We ran DFT-HSE06 on C on Al's site next to a vacancy of Al in α-Al2O3 (R-3c) (charge +1, spin 3/2, about C1 symmetry, nucleus: O with 3 Al at 1.87 to 1.94 Å, 9.38 Å from the atom with the most spin, mean of 2 alike) (remark: a state with opposed spins is lower; the ground state is unsure) and found that its p contribution to the site's PAW-sphere spin magnetisation is 0.637 electrons.
We ran DFT-r2SCAN on an In atom (bonded to 6 O; 2.71 Å from the defect) at interstitial H (charge +1; as a hydroxyl; nearest metals Ga at 2.5 Å, Ga at 2.6 Å, In at 2.7 Å, Ga at 3.2 Å and Ga at 3.4 Å) in amorphous indium-gallium oxide (1:5 In:Ga) (remark: such values missed their lab check, which had only other elements; a learned potential made the glass; includes a lasting rearrangement of the glass) and found that its C_Q(¹¹⁵In) is 135 MHz and its asymmetry ηQ of the quadrupole coupling tensor is 0.47.
We ran DFT-r2SCAN on the Si-Ti pair (Si on Cu's site and Ti on Cu's site) in Cu (Fm-3m) (108-site supercell, 4.43 Å apart, on lattice sites 4.37 Å apart, sharing 2 host neighbours) (remark: this method missed its lab check on indium's pairs in Cu and Ag) and found that its binding energy of the complex (positive if association is favoured) is 0.005 eV.
We ran LAK on r2SCAN geometries on an H atom (neighbours Ga at 1.59 Å (which has 3 O), Ga at 2.09 Å (3 O); nearest O at 2.56 and 2.56 Å) at an O vacancy holding one H (charge 0; as H on metal; the missing O was bonded to 2 Ga and 2 Zn; nearest metals Ga at 1.8 Å, Ga at 2.1 Å, Zn at 2.5 Å, Zn at 2.9 Å and Zn at 2.9 Å) in amorphous multicomponent oxide with In, Ga and Zn cations in a mole ratio of 1:3:6 (remark: a learned potential made the glass; this form is never the stable one in HSE06) and found that its s-like net spin within the atom's PAW radius is 0.006 electrons.
When the etch step Cl2(g) → Cl (on a further Br) + Cl (on a further Ge), with the surface's Ge-Br parted, which frees BrCl (the first reaction of Cl2 near the Ge-Ge back bond of (*Ge)3GeBr) on Br-terminated Ge(111) with one Br per top-layer Ge atom (A = 1.25 nm² per surface cell) is calculated with rev-vdW-DF2//r2SCAN+rVV10 (remark: not checked against measurements), the E_ads before reaction (negative = bound) is -0.16 eV and the reaction energy referenced to the separated reactants is -0.48 eV.
When adsorbed SiHCl2 on NiSi(111) (mixed Ni/Si termination, PF3 precoverage 2.6 nm⁻²) (lateral cell area: 1.16 nm²) is calculated with rev-vdW-DF2, the shortest adsorbate-surface Si-Si bond length is 2.37 angstrom, the maximum Cl–Si bond distance in the adsorbate is 2.09 angstrom and the Si-H bond length of the adsorbed species is 1.48 angstrom.
We ran DFT-r2SCAN on an In atom (with a share of the trapped electrons; neighbours O at 2.09, 2.13, 2.15, 2.59 and 2.64 Å; nearest metal Ga at 2.57 Å; 3.07 Å from the defect) at an O vacancy holding one H (charge -1; as H on metal; the missing O was bonded to 1 In and 3 Ga; nearest metals Ga at 1.4 Å, Ga at 2.0 Å, Ga at 2.3 Å, In at 3.1 Å and Ga at 3.3 Å) in amorphous indium-gallium oxide (1:2 In:Ga) (remark: a learned potential made the glass; metals trap two of the electrons, and in HSE06 such forms are almost never as stable as charge +1) and found that its Δns in the atomic sphere relative to the same atom without the defect is 0.13.
When the band of the O-H stretch of OH bonded to three La (the lower in wavenumber of 2 such; one mode per cell) at the reacting site before the step O-H* + MoO2Cl2 → O-MoO2Cl* + HCl on hydroxylated h-La2O3(0001) (10.0 OH nm⁻²) (A_cell = 1.2 nm²) is calculated with rev-vdW-DF2 (remark: not checked against measurements; one of several forms of this termination), the surface-normal component of the infrared intensity per cell is 5.0 km/mol.
When Br substituting for O (BrO) in monoclinic HfO2 (P21/c) (charge -1, on the O site with 3 Hf at 2.04 to 2.14 Å, atom: O with 3 Hf at 2.01 to 2.20 Å and 1 Br at 2.60 Å, 2.6 Å from the defect) is calculated with PBEsol ΔSCF on r2SCAN geometries (remark: such values missed their lab check), the O 1s BE shift referenced to the same crystallographic site in the pristine host is -0.50 eV and the O 1s XPS chemical shift vs. the mean of all oxygen sites in the defect-free crystal is -0.74 eV.
We ran DFT-r2SCAN on the bound Cl–vacancy pair, with the vacancy on the Ru site, in RuTi (Pm-3m) (remark: not checked against measurements) and found that its log₁₀ cv for 50% Cl trapping at 100 °C (cv in vacancies per host atom) is -63.3, its log₁₀ cv for 50% Cl trapping at 400 °C (cv in vacancies per host atom) is -35.5 and its log₁₀ cv for 50% Cl trapping at 800 °C (cv in vacancies per host atom) is -22.7.
When diamond(100)-(2×1), with one H on each dimer atom, after replacing 7.9 H per nm² by F (A = 1.01 nm² per surface cell) is calculated with r2SCAN+rVV10, the broken back-bond count per simulation cell is 0.
We ran DFT-HSE06 on Be substituting for Si (BeSi) in zircon-type ZrSiO4 (remark: a charge may not be stable) and found that its highest stable charge state is 2 e.
When the Co(Me-amd)2 + Al(CH3)3 thermal ALD process for Co on Co(0001) (doses: 10 Pa for 2 s then 100 Pa for 10 s, with 5 s purges, Me-amd: N,N'-dimethylacetamidinate) is calculated with a mean-field microkinetic model on RPBE//rev-vdW-DF2 (worse than guessing on published processes) (remark: this model missed its lab check; the model has no sink for the precursor's carbon, so any that stays limits growth; saturation is unsure, as dense layers rebuild the surface; no growth of Co, with solid C favoured; that may be false, as this functional puts deposition too far uphill), the net Co deposition per ALD cycle at 100 °C is 0.00 atoms/nm² and the net Co deposition per ALD cycle at 200 °C is 0.00 atoms/nm².
We ran TASK on an H-containing O vacancy near the interface of Al2O3 on an Ga-terminated GaAs(001) surface (0.1 Å into the amorphous Al2O3 from interface 1, the upper cation-terminated (001) face of GaAs against Al2O3) (remark: one site in one model; the same calculation in HSE06 missed its lab check) and found that its trap energy ET − EV for the +1/-1 transition, with respect to the GaAs valence band is 1.04 eV.
We ran DFT-r2SCAN on the Mg–P complex (MgSi–PC) in 4H-SiC (on the quasi-cubic site of C and the quasi-cubic site of Si, net spin 1 μB at charge 0 and 0 μB at charge -1) (remark: such barriers missed their lab check, and real ones can be far lower) and found that its classical electron-capture energy barrier from the crossing of the configuration-coordinate curves, initial charge 0 is 1.74 eV and its hole capture barrier from Marcus theory (initial charge state -1) is 0.09 eV.
When gaseous MoSCl2 (name: dichlorosulfidomolybdenum) is calculated with G0W0@ωB97X-D3(BJ)//ωB97X-D3(BJ) (remark: not checked against measurements), the ionization energy of occupied level 1, counted from the highest, degenerate levels grouped is 9.1 eV, the ionization energy of occupied level 2, counted from the highest, degenerate levels grouped is 9.8 eV, the ionization energy of occupied level 3, counted from the highest, degenerate levels grouped is 10.9 eV, the ionization energy of occupied level 4, counted from the highest, degenerate levels grouped is 11.5 eV, the ionization energy of occupied level 5, counted from the highest, degenerate levels grouped is 11.6 eV and the ionization energy of occupied level 6, counted from the highest, degenerate levels grouped is 11.8 eV.
We ran DFT-r2SCAN on an O atom (bonded to 2 In and 1 Ga; 3.02 Å from the defect) at an O vacancy holding one H (charge -1; as H on metal; the missing O was bonded to 3 In; nearest metals In at 1.7 Å, In at 1.8 Å, In at 2.2 Å, Zn at 3.1 Å and In at 3.2 Å) in InGaZnO4 (amorphous) (remark: such values missed their lab check; a learned potential made the glass; it may ionize in a larger cell; metals trap two of the electrons, and in HSE06 such forms are almost never as stable as charge +1) and found that its nuclear quadrupole coupling constant C_Q of ¹⁷O is 4.63 MHz and its asymmetry ηQ of the quadrupole coupling tensor is 0.29.
We ran RPBE//rev-vdW-DF2 on C2H2 adsorbate on Al/Cu-terminated η2-CuAl(001) slab (axes b < c < a) (remark: the same calculation in rev-vdW-DF2 missed its lab check on binding energies) and found that its Gibbs free energy change on adsorption (harmonic) at 200 °C and 10 Pa is -0.37 eV, its Gibbs free energy change on adsorption (harmonic) at 300 °C and 10 Pa is -0.12 eV and its Gibbs free energy change on adsorption (harmonic) at 400 °C and 10 Pa is 0.13 eV.
We ran binary-encounter-Bethe (BEB) theory on G0W0 levels//ωB97X-D3(BJ) on gaseous BI (name: boron monoiodide) (remark: not checked against measurements) and found that its total electron-impact ionization cross section at 10 eV is 0.0715 Å², its total electron-impact ionization cross section at 12 eV is 0.723 Å², its total electron-impact ionization cross section at 15 eV is 2.13 Å², its total electron-impact ionization cross section at 20 eV is 4.10 Å², its total electron-impact ionization cross section at 30 eV is 6.30 Å² and its total electron-impact ionization cross section at 50 eV is 7.48 Å².
When the reaction S-H* + WF6 → S-WF5* + HF (first ligand exchange) on zinc-blende ZnS(110), with one H2S for each top Zn, a third of them split into SH and H (1.22 nm² cell) is calculated with r2SCAN+rVV10 (remark: the reference surface relaxed to a lower form), the transition-state interatomic distance of the H–F bond made in the reaction is 1.14 angstrom, the transition-state interatomic distance of the W–S bond made in the reaction is 2.50 angstrom, the transition-state interatomic distance of the S–H bond broken in the reaction is 1.61 angstrom, the transition-state interatomic distance of the W–F bond broken in the reaction is 2.20 angstrom and the lower bound on the imaginary mode frequency at the first-order saddle point is 410 cm^-1.
When MoCo2B4 (Immm) (J ⟂ [100] within the (011) surface plane, single crystal, Fuchs-Sondheimer-type diffuse surfaces with p = 0) is calculated with r2SCAN + a Boltzmann size-effect model (remark: not checked against measurements; its bulk resistivity comes from a calculation that missed its lab check), the 295 K resistivity of a 5 nm-thick film is 37.2 μΩ-cm, the 295 K resistivity of a 10 nm-thick film is 26.7 μΩ-cm and the 295 K resistivity of a 20 nm-thick film is 20.9 μΩ-cm.
We ran DFT-r2SCAN on an O atom (bonded to 1 In and 3 Zn; 3.27 Å from the defect) at an O vacancy holding two H (charge +2; as one H on metal and a hydroxyl; the missing O was bonded to 2 In, 1 Ga and 1 Zn; nearest metals Zn at 2.0 Å, In at 2.2 Å, In at 2.3 Å, Ga at 2.5 Å and In at 3.4 Å) in amorphous In-Ga-Zn oxide (In:Ga:Zn = 1:2:1) (remark: not checked against measurements; a learned potential made the glass; without the cell's charged background, about 0.2 eV higher per unit of positive charge; with the core hole its sign may differ) and found that its O 1s BE shift (initial state only) vs. mean O BE of the defect-free film is 0.43 eV and its initial-state oxygen 1s core-electron binding energy minus that of the same atom without the defect is 0.07 eV.
We ran DFT-HSE06 on the Al–Li complex (AlMg–LiMg) in MgO (lowest-energy configuration for each charge state) (remark: the supercell may bias an open shell's anisotropy; not checked against measurements) and found that its minimum dE_f/dε over defect orientations for biaxial tensile strain in the (001) plane, q = +1, EF at the VBM is 43 meV/%, its maximum dE_f/dε over defect orientations for biaxial tensile strain in the (001) plane, q = +1, EF at the VBM is 62 meV/%, its minimum ∂E_form/∂ε over orientations, uniaxial tension along [110] with lateral relaxation, charge state +1, Fermi level at Ev is 15 meV/% and its max. dE_f/dε over orientations (uniaxial stress ∥ [110], tensile ε > 0, q = +1, EF = E_VBM) is 33 meV/%.
When the reaction Si-H + H2S → Si-SH + H2 of one molecule with one Si-H bond in a-Si:H with 10 at.% H (H12Si108 model) (at one typical 1.5 Å bond, attacked Si bonded to 1 H and 3 Si, leaving H bonded to 1 Si) is calculated with rev-vdW-DF2 on r2SCAN+rVV10 geometries (remark: the same calculation in r2SCAN+rVV10 missed its lab check on reaction energies; a learned potential made the glass; some cells of the glass have a lower form), the E_products − E_reactants (free molecule and empty glass as reactants, byproduct removed to the gas phase) is -0.25 eV.
We ran transition-state theory on RPBE//r2SCAN+rVV10 on the etch step (*O)3SiF + HF(g) + H2O(g) → (*O)2SiF2 + *OH + H2O(g) (HF breaking the Si-O back bond, with H2O as the proton's relay; biaxially strained by -2%) on α-cristobalite SiO2(101) at a single-silanol coverage of 4.9 groups/nm² (1.57 nm² slab model) (remark: r2SCAN+rVV10 missed its lab check on barriers) and found that its base-10 logarithm of the first-order rate constant in s⁻¹ for reaction of the adsorbed reactant at 25 °C is -16.7, its base-10 logarithm of the first-order rate constant in s⁻¹ for reaction of the adsorbed reactant at 250 °C is -4.7 and its base-10 logarithm of the first-order rate constant in s⁻¹ for reaction of the adsorbed reactant at 600 °C is 1.7.
We ran DFT-r2SCAN on the Cu-O complex (substitutional Cu and off-center substitutional O on two Ni sites) in NiAl (Pm-3m) (CsCl-type, 108 sites, relaxed pair distance 2.06 Å, unrelaxed site spacing 2.86 Å, sharing 4 host nearest neighbours, 4 Al neighbours around O) and found that its shortest O-Al interatomic distance is 1.98 angstrom and its off-center displacement of O is 1.14 angstrom.
When a Si atom (bonded to 2 Si at 2.36 Å and 1 Ge at 2.47 Å; 2.1 Å from the defect's centre; 0.7 Å into the Si from the interface) at a Ge vacancy (charge -1; spin moment 1 μB; 0.7 Å into the Si0.5Ge0.5 from the interface) in a stack of coherently strained Si0.5Ge0.5 on (001) silicon is calculated with PBEsol ΔSCF on HSE06 geometries (remark: atoms' shifts narrowly missed their lab check; one small model of the interface; the mean of any spin-split line; includes a wider rearrangement of the stack; atoms move off their sites; the frozen core made Si's shifts 12% too large in test molecules; includes this model's interface dipole), the Si 2p BE shift (reference: mean line position inside defect-free Si0.5Ge0.5) is -0.72 eV.
We ran RPBE on rescaled r2SCAN geometries on the Ti_Mo–P_Mo defect pair in Mo (Im-3m) (108-atom host supercell) (remark: the same calculation in r2SCAN missed its lab check on indium's pairs in Cu and Ag) and found that its E_bind for the most energetically favourable geometry found (positive if bound) is 0.013 eV.
When P trapped at a vacancy of C in TaC (Fm-3m) (P next to 6 Ta, including the vacancy's formation, P taken from P2 gas, removed C referred to the pure element) is calculated with RPBE on rescaled r2SCAN geometries (remark: not checked against measurements), the energy of solution ΔE_sol (ZPE not included) is 1.49 eV and the solution energy including r2SCAN zero-point energy is 1.55 eV.
When Cr substituting for W (CrW) in WN (Pm-3m) is calculated with RPBE on r2SCAN geometries (remark: not checked against measurements), the solution energy of Cr relative to bulk Cr and bulk W is 0.45 eV.
We ran DFT-HSE06 on interstitial H in amorphous Sn-Zn oxide (Sn:Zn = 1:2) (remark: a learned potential made the glass; not checked against measurements; the RPA puts such levels lower in energy; some of its traps are shallow in r2SCAN, and may ionise in a larger cell) and found that its σ over samples of E(+1/-1), each charge state at its most stable site is 0.20 eV.
We ran r2SCAN on PBEsol geometries on Ru35Ta65 in the amorphous state (from a melt-quench simulation) (remark: a learned potential made the glass) and found that its approx. PDOS_Ru(EF)/ΣPDOS(EF) is 35 % and its approx. PDOS_Ta(EF)/ΣPDOS(EF) is 65 %.